Computed values

Q: What does DFT-PBE give for YSc2GaN4 [R3m]?
A: The V/N is 11.9 Å3/atom.